We ran r²SCAN-D4/SMD//B3LYP-D4 on the cleavage of the In–P bond by HF in water for the In(OH)2(H2O)-PH2 cluster model of InP (+2 explicit H₂O, c(etchant) = 1 mol/L, metal first coordinates the entering group, alternative to the most favorable path found) (remark: this method missed its lab check; the metal has fewer neighbors than in many solids, so may react far more easily than its film; the metal may hold too few waters; ωB97M-V's barriers on metals are below measured ones) and found that its ΔG‡(25 °C, largest rise from reactants or any earlier minimum) is 81.5 kJ mol⁻¹.

We ran r²SCAN with HSE06 band edges on Bi-site Cu (Cu_Bi) in Aurivillius-phase SrBi2Ta2O9 (Cmc21) (growth conditions chosen to minimise the dopant's formation energy, chemical potentials of -0.47 eV (Cu) and -1.73 eV (Bi) referenced to the elements) (remark: not checked against measurements) and found that its midgap formation energy is 1.21 eV.

When randomly placed V atoms on Al sites in NiAl (Pm-3m) (2.8 per 100 lattice sites, or 6% of the Al sites, begun with parallel moments, atoms at rest, averaged over directions) is calculated with LDA + Kubo-Greenwood on PBEsol geometries, the residual electrical resistivity of the up-spin subband alone (initial moments taken as spin up) is 83 μΩ-cm and the residual resistivity ρ_↓ of the spin channel antiparallel to the initial magnetic moments is 75 μΩ-cm.

When the Ti-S pair (Ti_Si–S_C) in 4H-SiC (P63mc) (4H polytype, charge +1, spin 1/2, on the quasi-cubic site of C and the quasi-cubic site of Si, about Cs symmetry, nucleus: Si with 4 C at 1.84 to 1.94 Å, 2.7 Å from the atom with the most spin, mean of 2 alike) is calculated with HSE06 (remark: not fully relaxed; the isotropic part lacks core polarization), the isotropic hyperfine constant a(²⁹Si) is -22.0 MHz and the ²⁹Si anisotropic HFCC A_aniso (A∥ = A_iso + 2A_aniso) is -0.95 MHz.

We ran RPBE//r²SCAN+rVV10 on diamond(100)-(2×1), with one H on each dimer atom, after replacing 1.0 H per nm² by Cl (A = 1.01 nm² per surface cell) (remark: r2SCAN+rVV10 missed its lab check on level shifts) and found that its vacuum level offset between the modified and unmodified surfaces (modified minus unmodified), referenced to the bulk-like region of the slab is 0.40 eV.

We ran LDA on Ga2Se2Te monolayer, α-In2Se3 structure, selenium-gallium-selenium-gallium-tellurium from the bottom (polar form = fourfold metal below, reversed form = fourfold metal above, evaluated at the polar form's lattice) (remark: not checked against measurements) and found that its valence band maximum with respect to the top-surface vacuum level is -4.916 eV and its conduction band edge with respect to the vacuum level above the slab is -3.776 eV.

We ran r²SCAN+rVV10 on the band of the O-H stretch of weakly hydrogen-bonded OH bonded to Ga (one mode per cell) at the reacting site after the step H2O(g) → OH* + H* (at two bonded surface atoms (bare Ga and bare N)) on clean GaN(10-10) surface (A_cell = 1.3 nm²) (remark: the product may have lower forms; rough for a hydrogen-bonded group) and found that its anharmonic frequency (Morse estimate) is 3562 1/cm.

When C on O's site with added H near the interface of amorphous Al2O3 on β-Ga2O3(-201) (β-Ga2O3, 3.4 Å from interface 1) is calculated with HSE06 (remark: one site in one model; the passivant doesn't stay bonded at the defect), the integrated spin density in charge state +4 is 1 Bohr magnetons and the Hirshfeld spin population of the most spin-polarized atom, C, charge state +4 is 0.49 Bohr magnetons.